Formula & Space group & System & Functional & Remark & Result \\
\hline
Pt2Si3 & P63/mmc & r2SCAN structure & PBEsol + Boltzmann transport with a constant relaxation time & the same calculation in r2SCAN missed its lab check on Hall coefficients for a constant mean free path & ordinary R_H (B ∥ a, B → 0, 295 K) 3.70 ×10⁻¹⁰ m³/C; ordinary Hall resistivity per unit field ρ_H/B at 295 K for weak B along c (negative for electron-like conduction) 1.40 ×10⁻¹⁰ m³/C; orientationally averaged weak-field ordinary Hall coefficient at 295 K 2.93 ×10⁻¹⁰ m³/C \\
single Ga atom inserted into an organosilicate glass network (SiCOH) with a 2:3 ratio of methyl groups to Si atoms & - & charge +1, mean over cells' lowest sites & r2SCAN meta-GGA & the glass is a bond-switching model & Bader charge of Ga 0.86 e; spin moment of the whole cell (N↑ − N↓) 0 μB \\
amorphous Al2O3 with 7.2 OH/nm² & - & reaction O-H* + MoO2Cl2 → O-MoO2Cl* + HCl at a full inhibitor layer of benzotriazole (bound by benzotriazole + OH* → C6H4N3* + H2O; 3.6 per nm²), 1.11 nm² cell & HSE06-D3(BJ)//r²SCAN+rVV10 & not checked against measurements; one patch of a glass that a learned potential made; the slab has a lower form & saddle-point energy relative to the isolated reactants 1.04 eV; activation energy E_a referenced to the adsorbed state 1.64 eV; ΔE_r for forming the adsorbed products from the non-interacting reactants 0.50 eV; ΔE_rxn (separated reactants → separated products) 0.97 eV \\
amorphous indium gallium oxide with an atomic In:Ga ratio of 3:1 & - & In atom (neighbours O at 2.07, 2.14, 2.20, 2.21 and 2.27 Å; H at 1.83 Å; nearest metal In at 3.04 Å; 1.83 Å from the defect) at an O vacancy holding two H (charge 0; as two H on metals; the missing O was bonded to 3 In; nearest metals In at 1.9 Å, In at 2.1 Å, In at 2.1 Å, In at 3.7 Å and In at 3.7 Å) & r2SCAN meta-GGA & such values missed their lab check, which had only other elements; a learned potential made the glass & indium-115 quadrupolar coupling C_Q -211 MHz; quadrupolar asymmetry parameter η_Q 0.59 \\
reaction Al(CH3CH(CH2)CH3)2(Cp)* → Al(CH3CH(CH2)CH3)2* + (Cp)* on Al-terminated γ-TiAl(110) & - & - & harmonic transition-state theory on rev-vdW-DF2 & this method missed its lab check on barriers; no saddle was found on the path & log10 of the site-normalized backward rate constant in s⁻¹ at unit coverages, 300 °C 5.3; log10 of the reactive uptake coefficient per gas-surface collision at T = 300 °C -0.1 \\
dissociation step *CH2CCHCCH → *CH2CCHC + *CH on the Al-terminated (001) facet of theta-phase CuAl2 & - & - & harmonic transition-state theory on rev-vdW-DF2 & this method missed its lab check on barriers & log10(k_1/s⁻¹), forward step, T = 200 °C 2.0; log10(k_1/s⁻¹), forward step, T = 300 °C 3.9; log10(k_1/s⁻¹), forward step, T = 400 °C 5.3; log10 of the reactive uptake coefficient per gas-surface collision at T = 300 °C 0.0 \\
gas-phase dissociative electron attachment e⁻ + Y(OMe)3 → Y(OMe)2⁻ + OCH3 & - & - & B2GP-PLYP-D3(BJ)//ωB97X-D3(BJ) & not checked against measurements & thermodynamic threshold (T = 0 K) 3.96 eV \\
the reaction SiHCH2CHCH2* → CH2CHCH2* + SiH* on Ni-terminated δ-Ni2Si(100) (axes b < a < c) & - & - & harmonic transition-state theory on RPBE//rev-vdW-DF2 & - & log10(k_1/s⁻¹), forward step, T = 200 °C 5.3; log10(k_1/s⁻¹), forward step, T = 300 °C 6.6; log10(k_1/s⁻¹), forward step, T = 400 °C 7.6; log10 of the site-normalized backward rate constant in s⁻¹ at unit coverages, 300 °C 5.7 \\
adsorbed CH2C(O)CHCO on Co(0001) & - & - & rev-vdW-DF2 & - & total net Bader charge summed over the adsorbate atoms -1.31 e; work-function difference between the surface with and without the adsorbate, one adsorbate per 0.85 nm² -0.42 eV; largest harmonic frequency of the adsorbed species 3038 cm-1 \\
Rh_2 on F-terminated TiN(111), F filling every site of the next N layer & - & lowest form found, including any reaction with the surface & r²SCAN+rVV10 & it reacts with the surface, and a lower structure may well be missing; an idealized termination & minimum Rh-Rh interatomic distance in the cluster 2.49 Å; shortest distance to a surface F atom 2.01 Å; Q_Bader of the cluster -0.65 e; cluster net spin magnetic moment from Hirshfeld analysis 0.0 μB; adhesion energy relative to the free cluster frozen in its supported geometry (positive = bound) 4.63 eV \\
gaseous FeCl & - & name: iron monochloride & CCSD(T)//ωB97X-D3(BJ) & not checked against measurements & vertical photodetachment energy of the anion 1.69 eV \\
amorphous Si3N4 film surface with NH2 and NH site densities of 4.3 and 4.3 nm⁻², respectively & - & reaction N-H* + MoCl5 → N-MoCl4* + HCl at a full inhibitor layer of octylphosphonic acid (bound by OctPO3H2 + NH2* → PC8H18O3* + NH3; 4.3 per nm²), less one molecule per cell,, 1.16 nm² cell & optB88-vdW//r²SCAN+rVV10 & not checked against measurements; its edge-sharing tetrahedra may be unusually reactive; one patch of a glass that a learned potential made; the reference layer relaxed to a lower form; the slab has a lower form & ΔE_rxn (separated reactants → separated products) 2.11 eV \\